Computed values

We ran TASK on an N vacancy near the interface of Al2O3 on GaN(0001) (0.9 Å into the GaN from interface 2, the N face, (000-1), of GaN against Al2O3, at a site bonded to 1 Al + 3 Ga) (remark: one site in one model; a metastable level in HSE06; not converged with the cell's size; the same calculation in HSE06 missed its lab check) and found that its trap energy ET − EV for the +3/+2 transition, with respect to the GaN valence band is 0.35 eV.

We ran TASK on V_O near the SiO2/GaN interface on the polar faces of GaN (GaN(0001)/a-SiO2, Ga face, interface 1, distance 0.7 Å into a-SiO2) (remark: one site in one model; a metastable level in HSE06; the same calculation in HSE06 missed its lab check) and found that its trap energy ET − EV for the +2/+1 transition, with respect to the GaN valence band is 1.56 eV and its trap energy ET − EV for the +1/0 transition, with respect to the GaN valence band is 1.03 eV.